DFT results

Compound & Space group & Functional & Result \\
\hline
europium zinc nitride (Eu2ZnN2) & I4/mmm, #139 & r²SCAN & ρ 7.85 g/cm^3; energy relative to competing phases -26 meV/atom; cohesive energy of the solid 4.00 eV/atom; density of states at the Fermi level 0.83 per eV per atom \\
K2Pd4As2F & R-3m, #166 & r²SCAN & ρ 6.11 g/cm^3; cohesive energy of the solid 3.68 eV/atom; density of states at the Fermi level 0.398 per eV per atom \\
RbSi3As3 & P2/m, #10 & r²SCAN & ρ 3.34 g/cm^3; cohesive energy of the solid 3.66 eV/atom \\
double perovskite Sr2CrOsO6 & Fm-3m, #225 & r²SCAN & ρ 7.18 g/cm^3; cohesive energy of the solid 5.65 eV/atom \\